compound	system	functional	remark	result
cyclo[CH(SiI3)CHCHCHCH] adsorbed on Mo/Si-terminated tetragonal MoSi2(110)	-	r²SCAN+rVV10//rev-vdW-DF2	the same calculation in rev-vdW-DF2 missed its lab check; some starts fell apart, so it may be short-lived	energy of adsorption (negative = exothermic) -2.89 eV; formation energy referenced to gas-phase HI, SiH₄, CH₄ and H₂ 1.60 eV
RuOF4 adsorbed on Ru(0001) precovered with 9.8 O per nm²	1.02 nm² cell	rev-vdW-DF2	this method missed its lab check on clean surfaces; the layer rearranges into a higher form than its reference, and a lower one may exist	energy of adsorption (negative = exothermic) -1.91 eV; weakening of adsorption relative to the clean surface (positive if weaker) 2.70 eV
dicobalt hexacarbonyl tert-butylacetylene adsorbed on hydroxylated rutile SnO2(110), with 4.7 terminal OH and 4.7 bridging OH per nm²	adsorbed without dissociation, 0.78/nm²	HSE06-D3//r²SCAN+rVV10	not checked against measurements; depends on the slab's thickness	adsorption energy, defined as E(adsorbate/surface) − E(surface) − E(free adsorbate) -0.98 eV
SiH3Cl adsorbed on Si-terminated MnP-type RhSi(011) (axes b < a < c) precovered with 4.4 PF3 per nm²	A = 1.58 nm²	r²SCAN+rVV10//rev-vdW-DF2	the same calculation in rev-vdW-DF2 missed its lab check on clean surfaces; an adsorbed state may be short-lived	energy of adsorption (negative = exothermic) -0.33 eV
SiH3CH3 adsorbed on Ru/Si-terminated CsCl-type RuSi(110) precovered with 8.2 CH3 per nm²	A = 0.97 nm²	rev-vdW-DF2	this method missed its lab check on clean surfaces; the surface itself rearranges; the layer rearranges into a higher form than its reference, and a lower one may exist	energy of adsorption (negative = exothermic) -0.31 eV
AlH3(N(CH3)3) adsorbed on Mo(110) precovered with 14.3 Al per nm²	1.12 nm² cell	RPBE//rev-vdW-DF2	the same calculation in rev-vdW-DF2 missed its lab check on clean surfaces	energy of adsorption (negative = exothermic) -0.83 eV
AlCl₃ on the Al/Sc-terminated (111) facet of Al₃Sc after preadsorption of 3.0 Cp rings per nm²	A = 2.03 nm²	rev-vdW-DF2	this method missed its lab check on clean surfaces; the surface itself rearranges; may include a further rebuilding of the surface	energy of adsorption (negative = exothermic) -1.43 eV
N₂ on the (101) surface of α-cristobalite SiO₂ carrying 4.9 F atoms per nm²	adsorbed without dissociation, 0.61/nm²	rev-vdW-DF2//r²SCAN+rVV10	not checked against measurements	adsorption energy, defined as E(adsorbate/surface) − E(surface) − E(free adsorbate) -0.12 eV
HCN on the Al-terminated (110) surface of D0₂₃ ZrAl₃	-	r²SCAN+rVV10//rev-vdW-DF2	the same calculation in rev-vdW-DF2 missed its lab check	energy of adsorption (negative = exothermic) -1.89 eV; formation energy E_f with respect to gaseous CH₄, NH₃ and H₂ 1.69 eV
H₂O₂/Cu₂O(111), clean surface	adsorbed without dissociation, 0.81/nm²	r²SCAN+rVV10	at best metastable, as a reacted form is lower in r2SCAN+rVV10	adsorption energy, defined as E(adsorbate/surface) − E(surface) − E(free adsorbate) -1.21 eV
C2H4 adsorbed on Si(100)-(2×1), with one F on each dimer atom	coverage 0.85 per nm², intact	r²SCAN+rVV10	not checked against measurements; at best metastable, as a reacted form is lower in r2SCAN+rVV10	adsorption energy, defined as E(adsorbate/surface) − E(surface) − E(free adsorbate) -0.22 eV
O₃ adsorbed on Ir(211) precovered with 1.6 hfac per nm²	1.82 nm² cell, hfac: hexafluoroacetylacetonate	r²SCAN+rVV10//rev-vdW-DF2	the same calculation in rev-vdW-DF2 missed its lab check on clean surfaces; an adsorbed state may be short-lived; only a state on top of the layer, and a chemisorbed one may have been missed; it may split as it lands	energy of adsorption (negative = exothermic) -0.27 eV
Cl adatom on Br-precovered, Si-terminated Mo₃Si(110) (7.4 Br/nm²)	A = 1.35 nm²	optB88-vdW//rev-vdW-DF2	the same calculation in rev-vdW-DF2 missed its lab check on clean surfaces	energy of adsorption (negative = exothermic) -2.37 eV; weakening of adsorption relative to the clean surface (positive if weaker) 0.94 eV
EtSH adsorbed on fluorinated wurtzite ZnO(0001), with 5.6 bridging F per nm²	adsorbed without dissociation, 0.92/nm²	RPBE-D3//r²SCAN+rVV10	not checked against measurements; the slab has an unscreened polarization field; a bond of the surface opens	adsorption energy, defined as E(adsorbate/surface) − E(surface) − E(free adsorbate) -1.21 eV
Hdmap adsorbed on Al-terminated NiAl(100)	Hdmap: 1-dimethylamino-2-propanol	RPBE//rev-vdW-DF2	the same calculation in rev-vdW-DF2 missed its lab check	energy of adsorption (negative = exothermic) -0.33 eV; formation energy referenced to gas-phase CH₄, H₂O, NH₃ and H₂ 5.30 eV
Si₂Cl₆ adsorbate on Si-terminated TaSi₂(101̄2) bearing 6.5 Br atoms nm⁻²	A = 1.53 nm²	RPBE//rev-vdW-DF2	the same calculation in rev-vdW-DF2 missed its lab check on clean surfaces	energy of adsorption (negative = exothermic) 0.35 eV; weakening of adsorption relative to the clean surface (positive if weaker) -0.07 eV
atomic Cl adsorbed on Si-terminated NbSi2(10-12) precovered with 16.3 F per nm²	1.53 nm² cell	rev-vdW-DF2	this method missed its lab check on clean surfaces; the surface itself rearranges; the layer has a lower arrangement that the search missed; may include a further rebuilding of the surface	energy of adsorption (negative = exothermic) -2.76 eV
WF₆ on (2×2)-reconstructed InP(100) with one H per surface P dimer	adsorbed without dissociation, 0.72/nm²	r²SCAN+rVV10	not checked against measurements	adsorption energy, defined as E(adsorbate/surface) − E(surface) − E(free adsorbate) -0.61 eV
CHF3 adsorbed on bare bixbyite Y2O3(111)	coverage 0.52 per nm², intact	rev-vdW-DF2//r²SCAN+rVV10	not checked against measurements	adsorption energy, defined as E(adsorbate/surface) − E(surface) − E(free adsorbate) -0.62 eV
chd adsorbed on Rh(111) precovered with 7.9 CO per nm²	1.01 nm² cell, chd: 1,3-cyclohexadiene	RPBE//rev-vdW-DF2	the same calculation in rev-vdW-DF2 missed its lab check on clean surfaces	energy of adsorption (negative = exothermic) 0.95 eV; weakening of adsorption relative to the clean surface (positive if weaker) 1.65 eV
Co(acac)3 adsorbed on Co/Si-terminated CoSi(100) precovered with 20.5 Co per nm²	1.56 nm² cell, acac: acetylacetonate	r²SCAN+rVV10//rev-vdW-DF2	the same calculation in rev-vdW-DF2 missed its lab check on clean surfaces; the energy of spin polarization is rev-vdW-DF2's; the slab's lower magnetic state isn't used	energy of adsorption (negative = exothermic) -4.03 eV
H₂ at the H-terminated 4H-SiC(0001) surface, one H atom per topmost Si	adsorbed without dissociation, 1.02/nm²	ωB97M-V//r²SCAN+rVV10	not checked against measurements	adsorption energy, defined as E(adsorbate/surface) − E(surface) − E(free adsorbate) -0.04 eV
Co(CO)₃(NO) adsorbed on the N(CH₃)₂-precovered Si-terminated CoSi₂(111) surface (2.7 N(CH₃)₂/nm²)	A = 1.12 nm²	r²SCAN+rVV10//rev-vdW-DF2	the same calculation in rev-vdW-DF2 missed its lab check on clean surfaces	energy of adsorption (negative = exothermic) -0.68 eV; weakening of adsorption relative to the clean surface (positive if weaker) -0.22 eV
acetic acid adsorbed on Ge(111), with one H on each top Ge atom	adsorbed without dissociation, 0.80/nm²	r²SCAN+rVV10	not checked against measurements	adsorption energy, defined as E(adsorbate/surface) − E(surface) − E(free adsorbate) -0.24 eV
AlH3(N(CH3)3) adsorbed on Al-terminated θ-CuAl2(001) precovered with 2.2 Me-amd per nm²	1.83 nm² cell, Me-amd: N,N'-dimethylacetamidinate	RPBE//rev-vdW-DF2	the same calculation in rev-vdW-DF2 missed its lab check on clean surfaces; the layer has a lower arrangement that the search missed	energy of adsorption (negative = exothermic) 0.72 eV
CH₄ adsorbed on GaN(0001) with 3/4 of the surface Ga atoms capped by H	adsorbed without dissociation, 0.95/nm²	HSE06-D3//r²SCAN+rVV10	not checked against measurements; the slab has an unscreened polarization field	adsorption energy, defined as E(adsorbate/surface) − E(surface) − E(free adsorbate) -0.38 eV
SF₆ on an aminated monoclinic HfO₂(001) slab with 3.8 bridging NH₂ and 3.8 bridging OH per nm²	adsorbed without dissociation, 0.95/nm²	RPBE-D3//r²SCAN+rVV10	not checked against measurements; the surface is metastable, as it has a lower form	adsorption energy, defined as E(adsorbate/surface) − E(surface) − E(free adsorbate) -0.24 eV
Ru(EtCp)2 adsorbed on hydroxylated β-Ga2O3(010), with 5.8 terminal OH and 5.8 bridging OH per nm²	adsorbed without dissociation, 0.73/nm²	ωB97M-V//r²SCAN+rVV10	not checked against measurements	adsorption energy, defined as E(adsorbate/surface) − E(surface) − E(free adsorbate) -1.13 eV
NF₃/In₀.₅Ga₀.₅As(110), clean surface	adsorbed without dissociation, 0.69/nm²	ωB97M-V//r²SCAN+rVV10	the same calculation in r2SCAN+rVV10 missed its lab check; the alloy is an ordered stand-in; at best metastable, as a reacted form is lower in r2SCAN+rVV10	adsorption energy, defined as E(adsorbate/surface) − E(surface) − E(free adsorbate) -0.27 eV
adsorbed AlH(N(CH₃)₂)2 on RuAl(110) (Al/Ru termination)	-	rev-vdW-DF2	this method missed its lab check	energy of adsorption (negative = exothermic) -3.48 eV; formation energy w.r.t. Al(s) + CH₄(g) + NH₃(g) + H₂(g) 0.17 eV
SiHCl3 adsorbed on Si-terminated IrSi(011) (axes b < a < c) precovered with 7.6 Cl per nm²	1.57 nm² cell	RPBE//rev-vdW-DF2	the same calculation in rev-vdW-DF2 missed its lab check on clean surfaces	energy of adsorption (negative = exothermic) 0.18 eV; weakening of adsorption relative to the clean surface (positive if weaker) -0.07 eV
adsorbed ruthenocene on an adsorbate-free GaP(110) surface	adsorbed without dissociation, 0.80/nm²	HSE06-D3//r²SCAN+rVV10	the same calculation in r2SCAN+rVV10 missed its lab check	adsorption energy, defined as E(adsorbate/surface) − E(surface) − E(free adsorbate) -0.83 eV